Formula & Symmetry & Functional & Calculated band gap E$_{g}$ [eV] \\
\hline
K₂ZnOS & Ima2, No. 46 & HSE06 & 3.6 \\
BeKAs & P6$_{3}$/mmc & HSE06 & 1.7 \\
MgBaTe$_{2}$ & R$\bar{3}$m & G0W0 with spin-orbit coupling & 2.5 \\
KNaH2 & Fd-3m & rev-vdW-DF2 & 3.2 \\